First-principles data

compound, space group, case, method, remark, result
AuCuPd4Sn2, Amm2, -, SOGGA, -, mean atomic volume 16 Å³/atom
AlMoTi2, Fm-3m, -, EAM (force field), -, mean atomic volume 18 Å³/atom
Cu2LaLuO2Se2, P4mm, -, SevenNet-0 (machine-learned potential), -, elastic tensor component C44 8.15 GPa; Poisson's ratio νH in the Hill approximation 0.380; longitudinal wave speed cL in a polycrystal 3.789 km/s; polycrystalline shear wave velocity 1.666 km/s; Debye temperature from elastic constants 217.5 K
ordered Mg0.2Cd0.8Se, I-4, -, DFT-PBEsol, without LO-TO splitting, highest phonon wavenumber at q = 0 (without LO–TO splitting) 272 cm^-1
HgInSbSe, R3m, -, DFT (r2SCAN), -, E_form -0.3 eV/atom
S2SeSn4Te, Pm, -, DFT (LDA), -, E_form -0.4 eV/atom
Au (gold), Fm-3m, -1.5% biaxial strain in the (111) plane, SevenNet-0 (machine-learned potential), -, strain energy Es 1.294 meV atom⁻¹; direction-averaged in-plane stress σip (positive for tension) -0.814 GPa
AcInSe2, P21/m, -, hybrid DFT (HSE06), -, computed band gap 1.9 eV